DFT results

DFT (r2SCAN) run on rhombohedral Au₄B (#166), -1.6% (0001) biaxial strain finished: lattice constant a = 5.972 Å, density = 16.43 g/cm³, mean distance to the nearest neighbour = 2.350 Å, shortest distance from B to its first shell of neighbours = 2.212 Å, longest distance from B to its first shell of neighbours = 2.235 Å, strain normal to the (0001) plane = 2.197 %
SevenNet-l3i5 (machine-learned potential) run on monoclinic La₂YAu₃O₆ (#12) finished: shear modulus (Hill average) = 19.84 GPa, Young's modulus (Hill average) = 55.90 GPa, Poisson's ratio (Hill average) = 0.409, longitudinal speed of sound in a polycrystal = 4.075 km/s, transverse speed of sound in a polycrystal = 1.602 km/s, elastic Debye temperature = 203.1 K
DFT (PBEsol) run on tetragonal MnAu₉Cu₂ (#123), under 10 GPa pressure finished: volume = 15.4 Å³ per atom
r²SCAN+D3(BJ) run on HfTiV2Se2Te6 (P1) finished: density of states within about 0.4 eV of the Fermi level = 0.484 states/eV per atom, spin polarisation near the Fermi level = 53.38 %, largest spin moment on one atom = 1.740 μB
DFT (r2SCAN) run on tetragonal VWMoMn (#131), +1% uniaxial deformation along [001] finished: mean transverse strain = -0.232 %
hybrid DFT (HSE06) run on orthorhombic Pb₃Hg₂S₄Te (#44) finished: calculated band gap = 1.29 eV
MS0 run on tetragonal ZrFe₂In (#123) finished: net moment = 0.93 μB per atom
hybrid DFT (HSE06) run on tetragonal Sr₂Zn₃Al₅ (#115), +3% (110) biaxial strain finished: density of states within about 0.2 eV of the Fermi level = 0.314 states/eV per atom
r²SCAN+SOC run on C10H4Bi2S2 (P21/c) finished: density of states within about 0.4 eV of the Fermi level = 0.091 states/eV per atom
r²SCAN+D3(BJ)-ATM run on C11H15CuCl2N2O2 (P1), on the lattice of C11H15AuCl2N2O2 finished: calculated band gap = 0.72 eV
GFN1-xTB (tight binding) run on Ga4AlBAs6 (P3m1), -1% biaxial strain in the (11-20) plane finished: energy relative to the unstrained cell = 1.699 meV/atom, mean in-plane stress, positive in tension = -1.255 GPa
DFT (r2SCAN) run on monoclinic MgSiO₃ (#14), +3% (100) biaxial strain finished: mean electron mass = 0.44 electron masses